DFT results

Zr4S2Se5Te (space group #156)
functional: rVV10
average DOS within approximately ±0.4 eV of the Fermi level: 0.266 states/eV per atom

PrRu4P12 (space group Im-3), neutral P-on-Ru antisite, 34-atom cell
functional: mBEEF
average DOS within approximately ±0.4 eV of the Fermi level: 0.264 states/eV per atom
DOS spin polarization near EF: 88.23 %
net spin magnetisation per cell: 5.026 μ_B
largest single-site spin moment (m_max): 2.251 μ_B